First-principles data

Task: estimate the DFT (LDA) result for TiMoN2 (P-3m1) (remark: doubtful: it includes the strain energy of another functional's geometry).
Answer: formation energy per atom -1.4 eV atom⁻¹

Task: estimate the DFT-r2SCAN result for Ag9GaSn2 (P-3m1).
Answer: formation energy per atom 0.0 eV atom⁻¹

Q: What does DFT-PBEsol give for W5Mo2 (Fmmm)?
A: The formation energy per atom is 0.0 eV atom⁻¹.

Q: What does DFT-PBE give for Si2CGe (R3m) (remark: doubtful: it includes the strain energy of another functional's geometry)?
A: The formation energy per atom is 0.4 eV atom⁻¹.